Computed values

Ge2Si5C (Pmm2), neutral C vacancy (V_C), 32-atom cell, from the pure elements | PBEsol | formation energy: 0.62 eV
Nb2SSe3 (P3m1), neutral Se vacancy (V_Se) (site 1 of 3), 24-atom cell, from the pure elements | rev-vdW-DF2 (remark: doubtful: it includes the strain energy of another functional's geometry) | formation energy: 2.30 eV
gamma-titanium aluminide, neutral Ti on the Al site (Ti_Al), 32-atom cell, Ti-rich | r2SCAN+rVV10 (remark: doubtful: it includes the strain energy of another functional's geometry) | formation energy: 0.26 eV
Si4CGe3 (Amm2), neutral C vacancy (V_C), 32-atom cell, from the pure elements | PBE | formation energy: 0.39 eV
VTiSi2 (Pmmm), neutral Ti on the vanadium site (Ti_V), 32-atom cell, from the pure elements | PET-MAD-S 1.6 (machine-learned potential) | formation energy: -0.46 eV
zinc orthotitanate (P4_322), neutral H interstitial (H_i), 28-atom cell, from the pure elements | r2SCAN | formation energy: 1.32 eV
CdZnSe2 (Pmc2_1), neutral Cd vacancy (V_Cd), 32-atom cell, from the pure elements | RPBE (remark: doubtful) | formation energy: 3.24 eV
GaAl5N6 (Cm), neutral N vacancy (V_N) (site 4 of 6), 24-atom cell, from the pure elements | PET-OMat-S (machine-learned potential) | formation energy: 3.60 eV